Computed values

Calculations on Cl substituting for one Si atom at a depth of 4.4 Å in Si-terminated tetragonal WSi$_2$(112) with RPBE on rescaled rev-vdW-DF2 geometries (remark: the same calculation in rev-vdW-DF2 missed its lab check on pure metals) yield a Cl-for-Si substitutional energy with μ(Cl) = E(HCl, gas) − ½E(H$_2$, gas) and μ(Si) = E(solid Si) per atom of 4.55 eV.